clean α-Al2O3(0001), surface Al atom (bonded to 3 O, and to Cl of the adsorbate; 0.5 Å above the adsorbate-free surface's top heavy atom) beside reacted SnCl4 (split into Cl3Sn (on Al and O) and Cl (on Al)), adsorbed at a surface density of 0.73 × 10¹⁴ per cm² by r²SCAN ΔSCF on r²SCAN+rVV10 geometries (remark: its lab check passed, but had no case like this; other products may be lower) → Al 2p3/2 binding energy shift relative to the substrate peak -0.80 eV, initial-state component of the Al 2p3/2 binding energy shift with respect to the substrate line -1.11 eV, final-state (screening) contribution to the Al 2p3/2 binding energy shift from the substrate line 0.31 eV
pristine RuAl(110), Al atom (bonded to 2 C and Cl, and to 2 Ru and Al of the surface) of intact adsorbed AlMe2Cl, adsorbed at a surface density of 1.00 × 10¹⁴ per cm² by r²SCAN ΔSCF on r²SCAN+rVV10 geometries (remark: its lab check passed, but had no case like this; at best metastable, as a reacted form is lower) → Al 2p3/2 binding energy shift relative to the substrate peak 1.32 eV, initial-state component of the Al 2p3/2 binding energy shift with respect to the substrate line 0.81 eV, final-state (screening) contribution to the Al 2p3/2 binding energy shift from the substrate line 0.51 eV
pristine NiAl(110), surface Al atom (bonded to 6 Ni and 4 Al, and to O of the adsorbate; 0.1 Å above the adsorbate-free surface's top heavy atom; one of 2 alike) beside intact adsorbed HCOOH, adsorbed at a surface density of 1.08 × 10¹⁴ per cm² by r²SCAN ΔSCF on r²SCAN+rVV10 geometries (remark: its lab check passed, but had no case like this) → Al 2p3/2 binding energy shift relative to the substrate peak 0.24 eV, initial-state component of the Al 2p3/2 binding energy shift with respect to the substrate line 0.21 eV, final-state (screening) contribution to the Al 2p3/2 binding energy shift from the substrate line 0.03 eV